Simulation summary

| compound | functional | result |
|---|---|---|
| tetragonal TeO2(110) with a cubic Li2Te(111) overlayer, fit 2 | r2SCAN+rVV10 with HSE06 band edges | valence band step from TeO2 to Li2Te 2.22 eV; conduction band step from TeO2 to Li2Te 1.01 eV |
| P63mc InN(10-10) on Cm AlGa3N4(010) [wurtzite (11-20)] | r2SCAN+rVV10 | work of interfacial separation 2.10 J/m2; minimum atom–atom distance between film and substrate 1.54 angstrom; dipole-induced potential shift at the interface 0.0252 eV |